First-principles data

| crystal | space group | system | theory | remark | result |
|---|---|---|---|---|---|
| a-SiO2 with an OH site density of 4.1 sites/nm² | - | reaction O-H* + HfCp(NMe2)3 → O-Hf(C5H5)(NMe2)2* + HNMe2 (HfCp(NMe2)3 = (cyclopentadienyl)tris(dimethylamido)hafnium) at a full inhibitor layer of butyltrihydroxysilane (bound by Si(nBu)(OH)3 + H* → SiC4H11O2* + H2O; 2.8 per nm²), less one molecule per cell,, supercell area of 1.45 nm² | rev-vdW-DF2//r²SCAN+rVV10 | not checked against measurements; one patch of a glass that a learned potential made; the slab has a lower form | TS energy relative to separated reactants -1.00 eV; ΔE‡ shift of the TS level by the inhibitor (inhibited − uninhibited, best site on each) 0.46 eV; reaction energy to the adsorbed products, relative to the separated reactants -1.60 eV; energy of the separated products relative to the separated reactants -0.86 eV |
| amorphous mixed oxide of indium, gallium and zinc in the atomic proportions 1:1:2 | - | In atom (bonded to 5 O at 2.02 to 2.26 Å), pristine structure from quench run 5 | r²SCAN | such values missed their lab check, which had only other elements; a learned potential made the glass | C_Q (e²qQ/h) of ¹¹⁵In -365 MHz; asymmetry ηQ of the quadrupole coupling tensor 0.40 |
| gaseous SiH(NMe2) | - | name: (dimethylamido)hydridosilicon | ωB97X-D3(BJ) | - | Si(center)–H(ligand) distance 1.527 angstrom; r(Si-N) 1.707 angstrom; angle subtended at Si by H and N 95 deg |
| In-Zn-O in the amorphous phase (In:Zn at. ratio 1:3) | - | O atom (neighbours Zn at 1.99 Å (which has 5 O), Zn at 2.04 Å (4 O), Zn at 2.08 Å (4 O), In at 2.19 Å (6 O)), melt-quench model no. 4, without defects, 1 eV smearing, energy calibration from the experimental ZnO peak position | r²SCAN with a full core hole | such values missed their lab check; a learned potential made the glass | onset energy of the oxygen K-edge NEXAFS spectrum at the 0.25 Mb level 531.58 eV; intensity-weighted mean energy of the O K-edge absorption (528–548 eV) 538.58 eV; energy position of peak 1 of 3 in the O K-edge X-ray absorption near-edge structure 533.4 eV; position of the 2nd of 3 oxygen K-edge absorption peaks 536.9 eV; E_peak (O K-edge absorption, peak 3 of 3) 545.1 eV |
| pair of neutral Mg and Os atoms in vacuum | - | lowest state found, referenced to the free atoms | scalar-relativistic LDA | not checked against measurements | interatomic potential energy U(r) at r = 0.25 Å 8618.0 eV; interatomic potential energy U(r) at r = 0.3 Å 5482.3 eV; interatomic potential energy U(r) at r = 0.35 Å 3666.5 eV; interatomic potential energy U(r) at r = 0.4 Å 2552.3 eV; interatomic potential energy U(r) at r = 0.45 Å 1823.4 eV; interatomic potential energy U(r) at r = 0.5 Å 1320.9 eV |
| 4H-silicon carbide | - | (H(i) + C(i)) complex, 4H polytype, charge -1, C1 symmetry, local vibrational mode: the 3rd highest of 7 found about its light atoms, an asymmetric C-C-Si stretch | r²SCAN | further local modes may be missing | fraction of the mode's kinetic energy localized on the defect's C atom 0.56; squared amplitude of the mode's normalized mass-weighted eigenvector on one C atom 1.46 Å from the defect's C 0.38; squared amplitude of the normalized mass-weighted eigenvector on a Si atom 1.73 Å from the defect C 0.03; vibration angle of the defect's C atom with respect to the c-axis 75 deg |
| cyclo[CH(SiCl)CHCHCHCH]* → Cp(ads) + SiCl* on the Si-terminated (111) surface of NiSi2 | - | - | harmonic transition-state theory on r²SCAN+rVV10//rev-vdW-DF2 | the same calculation in rev-vdW-DF2 missed its lab check on barriers | log10 of the forward rate constant in s⁻¹ at 200 °C 5.3; log10 of the forward rate constant in s⁻¹ at 300 °C 6.9; log10 of the forward rate constant in s⁻¹ at 400 °C 8.0; log10 of the reverse rate coefficient in s⁻¹ per surface site at 300 °C, for unit coverages of the reacting species 8.7 |
| LiLaSn2 | Cmcm, #63 | after r2SCAN structural relaxation, unit cell with c < a < b | LAK | - | specific Sharvin conductance, (001) plane 0.271 ×10¹⁵ S/m²; specific Sharvin conductance, (100) plane 0.281 ×10¹⁵ S/m²; specific Sharvin conductance, (010) plane 0.122 ×10¹⁵ S/m²; specific Sharvin conductance, (110) plane 0.276 ×10¹⁵ S/m²; specific Sharvin conductance, (101) plane 0.257 ×10¹⁵ S/m²; specific Sharvin conductance, (011) plane 0.267 ×10¹⁵ S/m² |
| gas-phase dissociative ionization e⁻ + TiCpMe2 → TiCpMe⁺ + CH3 + 2 e⁻ | - | - | CCSD(T)//ωB97X-D3(BJ) | not checked against measurements | thermochemical threshold at 0 K 8.86 eV |
| monoclinic ZrO2 | P21/c | Cl on O's site next to interstitial O, in its lowest form at each charge | DD-r²SCAN | the supercell may bias an open shell's anisotropy; not checked against measurements | change in formation energy per unit tensile biaxial strain in the (001) plane for charge state -2 with the Fermi level at the valence band maximum -151 meV/%; strain derivative of the defect formation energy under uniaxial tension along [100], charge state -2, Fermi level at the VBM -82 meV/% |
| gaseous Fe(PF3)⁺ | - | quartet, cation of: (trifluorophosphine)iron | ωB97X-D3(BJ) | - | Hirshfeld atomic charge of Fe 0.67 e; net Hirshfeld charge of the PF3 fragment 0.33 e; Hirshfeld spin population on the Fe atom 3.01; Hirshfeld spin population on the trifluorophosphine ligand -0.01 |
| ZrO2, tetragonal, S.G. P42/nmc, 6.25% of cation sites occupied by Ge | - | -3% biaxial strain relative to the polar phase's (001) plane, lowest-energy orientation for this phase, one Zr30Ge2O64 SQS cell | LDA | not checked against measurements | ε∞ (mean) 5.48 |